Simulation summary

| Formula | Symmetry | System | Method | Remark | Result |
|---|---|---|---|---|---|
| beta-Si3N4 | P63/m | P-B pair (P_Si–B_Si), charge +1, C1 symmetry, local vibrational mode: the 2nd highest of 2 found about its light atoms, in a phonon gap | DFT-r2SCAN | the defect has a further local mode, which wasn't calculated; may lie within the host's longitudinal optical band | fraction of the mode's kinetic energy on one N atom 1.65 Å from the defect P atom 0.31; mode kinetic energy fraction on the defect P 0.08; fraction of the mode's kinetic energy on a nearby Si atom 0.07; mode kinetic energy fraction on the defect B 0.06; fraction of the mode's kinetic energy on one N atom 1.66 Å from the defect P atom 0.06; fraction of the mode's kinetic energy on one N atom 1.68 Å from the defect B atom 0.06 |
| C-type Sc2O3 | - | H-F pair (H_i–F_O), charge 0, C1 symmetry, local vibrational mode: the highest of 3 | DFT-r2SCAN | - | mode kinetic energy fraction on the defect H 0.98; displacement angle θ relative to ⟨111⟩ (defect H) 14 deg |
| polar orthorhombic HfO2 | Pca21 | H-C pair (H_i–C_O), charge +3, at a 3-fold site of O, C1 symmetry, local vibrational mode: the 3rd highest of 5, a bend or wag of H across its bond to C | DFT-r2SCAN | - | mode kinetic energy fraction on the defect H 0.74; mode kinetic energy fraction on the defect C 0.19; fraction of the mode's kinetic energy on one O atom 1.46 Å from the defect C atom 0.04; fraction of the mode's kinetic energy on one O atom 1.44 Å from the defect C atom 0.03 |
| A-La2O3 | - | H-Zr pair (H_i–Zr_La), charge 0, C1 but nearly Cs symmetry, local vibrational mode: the 2nd highest of 5 | DFT-r2SCAN | the structure may be metastable in r2SCAN | mode kinetic energy fraction on the defect H 0.94; angle between the c axis and the displacement of the defect H atom 87 deg |